Simulation summary

H2 on clean Ru(0001), adsorbed without dissociation, 0.99/nm² by rev-vdW-DF2 (remark: partly dissociated, with a bond stretched by over 18%; at best metastable, as a reacted form is lower in r2SCAN+rVV10) => shortest bond from adsorbate H to surface Ru 1.74 Å